## NbO6Pb2Sb (space group Amm2)
PBEsol results
unit-cell parameter a: 6.008 Å
length of lattice vector b: 3.974 Å
c-axis lattice parameter: 13.01 Å
ρ_calc: 7.756 g/cc
average distance from each atom to its closest neighbor: 2.051 Å

## AgInO (space group Cmme), at p = 15 GPa
PBEsol results
unit-cell parameter a: 6.913 Å
length of lattice vector b: 8.560 Å
c-axis lattice parameter: 3.053 Å
ρ_calc: 8.776 g/cc
average distance from each atom to its closest neighbor: 2.115 Å
Ag-site bond length averaged over the 2 nearest neighbours: 2.088 Å